DFT results

hexagonal Sc4MgC2S in P-6m2
functional: HSE06
remark: doubtful: it includes the strain energy of another functional's geometry
formation enthalpy: -0.99 eV/atom

rhombohedral Mg2Cu7Ca3 in R-3m
functional: PBEsol
formation enthalpy: -0.07 eV/atom

orthorhombic HfGe in Cmcm
functional: r2SCAN+D3(BJ)+SOC
remark: doubtful: it includes the strain energy of another functional's geometry
formation enthalpy: -0.71 eV/atom

monoclinic Hf3Ba3AsP5 in Cm
functional: PET-OMat-S (machine-learned potential)
formation enthalpy: -1.10 eV/atom

tetragonal ZnCP2 in I-42d
functional: r2SCAN
formation enthalpy: 0.42 eV/atom

monoclinic Cu4Ga3YO8 in C2/m
functional: SevenNet-l3i5 (machine-learned potential)
formation enthalpy: -1.53 eV/atom

monoclinic Sc4GeO8 in C2/m
functional: r2SCAN+D3(BJ)
remark: doubtful: it includes the strain energy of another functional's geometry
formation enthalpy: -3.33 eV/atom

trigonal Nb3TiC2P2 in P3m1
functional: vdW-DF-cx
remark: doubtful: it includes the strain energy of another functional's geometry
formation enthalpy: -0.98 eV/atom

tetragonal Co6Ti4ScMg in I4/mmm
functional: PBEsol
formation enthalpy: -0.38 eV/atom

Sr2Cu in Pnma
functional: HSE06
remark: doubtful: it includes the strain energy of another functional's geometry
formation enthalpy: -0.05 eV/atom

trigonal Ti2ScBa3O9 in P-3m1
functional: SevenNet-0 (machine-learned potential)
formation enthalpy: -3.06 eV/atom

orthorhombic Ga3Al3As2Sb4 in C222
functional: r2SCAN+D3(BJ)-ATM+SOC
remark: doubtful: it includes the strain energy of another functional's geometry
formation enthalpy: 0.06 eV/atom